First-principles data

Calculations on Ru9Hg3BC2 in P-3m1 with DFT (PBE) yield a mass per unit volume of 12.23 g/cm3, a nearest-neighbor distance averaged over all atoms of 2.220 Å, a lattice parameter a of 5.827 Å, a length of lattice vector c of 7.139 Å, an avg. distance from C to its 6 NNs of 2.046 Å and an avg. distance from B to its 6 NNs of 2.090 Å. With r2SCAN meta-GGA, we obtain for orthorhombic ordered Hf0.5Zr0.5SnS4 in C222 a mass per unit volume of 4.126 g/cm3, a nearest-neighbor distance averaged over all atoms of 2.521 Å, a lattice parameter a of 7.075 Å, a cell parameter along the b axis of 12.28 Å, a length of lattice vector c of 7.076 Å and an avg. distance from Zr to its 6 NNs of 2.562 Å. With r2SCAN meta-GGA, we obtain for AgMgZn in Cmcm a mass per unit volume of 6.149 g/cm3, a nearest-neighbor distance averaged over all atoms of 2.617 Å, a cell parameter along the b axis of 8.755 Å, a length of lattice vector c of 7.739 Å, an avg. distance from Zn to its 6 NNs of 2.603 Å and an avg. distance from Mg to its 6 NNs of 2.761 Å. Calculations on cubic ordered Sn0.75Si0.25C in P-43m with DFT-LDA yield a mass per unit volume of 6.374 g/cm3, a nearest-neighbor distance averaged over all atoms of 2.007 Å, a lattice parameter a of 4.829 Å, an avg. distance from Si to its 4 NNs of 1.919 Å and an avg. distance from Sn to its 4 NNs of 2.155 Å. Calculations on monoclinic ordered Ta0.5Nb0.5As in Cm with r2SCAN meta-GGA yield a mass per unit volume of 10.06 g/cm3, a nearest-neighbor distance averaged over all atoms of 2.617 Å, a lattice parameter a of 12.24 Å, a cell parameter along the b axis of 3.446 Å, a length of lattice vector c of 10.37 Å and a cell angle beta (conventional cell) of 106.4 degrees. Calculations on monoclinic ordered K0.5Li1.5TlI1.5Br1.5 in Cm with DFT (PBEsol) yield a mass per unit volume of 5.050 g/cm3, a nearest-neighbor distance averaged over all atoms of 2.972 Å, a lattice parameter a of 7.408 Å, a cell parameter along the b axis of 12.83 Å, a length of lattice vector c of 7.928 Å and a cell angle beta (conventional cell) of 108.1 degrees. Calculations on Mg3TeSe2 in Cmc21 with DFT (PBEsol) yield a mass per unit volume of 3.499 g/cm3, a nearest-neighbor distance averaged over all atoms of 2.608 Å, a lattice parameter a of 13.01 Å, a cell parameter along the b axis of 7.492 Å, a length of lattice vector c of 6.979 Å and an avg. distance from Te to its 4 NNs of 2.783 Å. Calculations on cubic Tc3Ni in Pm-3m with DFT (PBEsol) yield a mass per unit volume of 11.23 g/cm3, a nearest-neighbor distance averaged over all atoms of 2.642 Å, a lattice parameter a of 3.736 Å, an avg. distance from Tc to its 12 NNs of 2.642 Å and an avg. distance from Ni to its 12 NNs of 2.642 Å. Calculations on orthorhombic SrEuSi2Ge2 in Imm2 with DFT (PBEsol) yield a mass per unit volume of 5.496 g/cm3, a nearest-neighbor distance averaged over all atoms of 2.625 Å, a lattice parameter a of 4.359 Å, a cell parameter along the b axis of 4.402 Å, a length of lattice vector c of 13.89 Å and an avg. distance from Ge to its 3 NNs of 2.424 Å. With DFT (PBEsol), we obtain for monoclinic ordered Mg0.4Zn0.2Cd0.4O in Cm a mass per unit volume of 5.182 g/cm3, a nearest-neighbor distance averaged over all atoms of 2.013 Å, a lattice parameter a of 11.23 Å, a cell parameter along the b axis of 3.344 Å, a length of lattice vector c of 8.265 Å and a cell angle beta (conventional cell) of 120.1 degrees. With DFT (PBEsol), we obtain for monoclinic ZnCdV2O7 in C2 a mass per unit volume of 4.566 g/cm3, a nearest-neighbor distance averaged over all atoms of 1.786 Å, a lattice parameter a of 6.769 Å, a cell parameter along the b axis of 8.719 Å, a length of lattice vector c of 4.953 Å and a cell angle beta (conventional cell) of 103.0 degrees. With DFT (PBE), we obtain for cubic Si4GeC3 in P-43m a mass per unit volume of 3.542 g/cm3, a nearest-neighbor distance averaged over all atoms of 2.009 Å, a lattice parameter a of 4.697 Å, an avg. distance from C to its 4 NNs of 1.979 Å and an avg. distance from Ge to its 4 NNs of 2.222 Å.